1. the gas-phase dissociative electron attachment e⁻ + AlMe2(NHMe) → AlMe2 + NHMe⁻: r²SCAN-D4//ωB97X-D3(BJ) (remark: not checked against measurements) thermochemical threshold at 0 K 3.81 eV
2. electron-attachment-induced cleavage of vapor-phase Mo(O)HCl into neutral Mo(O)H and the atomic chlorine anion: PBE0-D3(BJ)//ωB97X-D3(BJ) (remark: not checked against measurements) thermochemical threshold at 0 K 1.12 eV
3. the gas-phase dissociative electron attachment e⁻ + SrCl2 → SrCl + Cl⁻: r²SCAN-D4//ωB97X-D3(BJ) (remark: not checked against measurements) thermochemical threshold at 0 K 1.34 eV
4. gas-phase ion-pair formation e⁻ + SbEt2 → SbEt⁻ + C2H5⁺ + e⁻: CCSD(T)//ωB97X-D3(BJ) (remark: not checked against measurements) thermochemical threshold at 0 K 9.12 eV
5. gas-phase dissociative ionization e⁻ + ScH(vinyl)2 → ScH(vinyl) + C2H3⁺ + 2 e⁻: r²SCAN-D4//ωB97X-D3(BJ) (remark: not checked against measurements) thermochemical threshold at 0 K 12.20 eV
6. gas-phase dissociative ionization e⁻ + Si(nPr)(OMe) → Si(nPr)⁺ + OCH3 + 2 e⁻: B2GP-PLYP-D3(BJ)//ωB97X-D3(BJ) (remark: not checked against measurements) thermochemical threshold at 0 K 11.33 eV
7. dissociative electron capture by PbBr to give Pb + Br⁻ in the gas phase: CCSD(T)//ωB97X-D3(BJ) (remark: not checked against measurements; an atom's spin-orbit lowering may be too small) thermochemical threshold at 0 K -0.50 eV
8. gas-phase electron-impact dissociative ionization TeOCl2 + e⁻ → Cl⁺ + TeOCl + 2e⁻: PBE0-D3(BJ)//ωB97X-D3(BJ) (remark: not checked against measurements) thermochemical threshold at 0 K 15.59 eV
9. gas-phase ion-pair formation e⁻ + TiCl3(NMe2) → TiCl2(NMe2)⁺ + Cl⁻ + e⁻: B2GP-PLYP-D3(BJ)//ωB97X-D3(BJ) (remark: not checked against measurements) thermochemical threshold at 0 K 8.15 eV
10. the gas-phase dissociative electron attachment e⁻ + InMeEt → InEt⁻ + CH3: ωB97M-V//ωB97X-D3(BJ) (remark: not checked against measurements) thermochemical threshold at 0 K 1.01 eV
11. the gas-phase ion-pair formation e⁻ + TaF5(py) → TaF4(py)⁺ + F⁻ + e⁻, py: pyridine: B2GP-PLYP-D3(BJ)//ωB97X-D3(BJ) (remark: not checked against measurements) thermochemical threshold at 0 K 8.94 eV
12. electron-impact cracking of MoCl4(NH2) gas to MoCl3(NH2)⁺ + Cl + 2e⁻: r²SCAN-D4//ωB97X-D3(BJ) (remark: not checked against measurements) thermochemical threshold at 0 K 10.53 eV